DFT (PBEsol) run on W substituting for Al at the Σ5 (310)[001] symmetric tilt grain boundary in CsCl-type RhAl, one solute atom per 0.84 nm² (remark: not checked against measurements) finished: E_seg,min (from a substitutional site in bulk RhAl, negative if bound) = -1.39 eV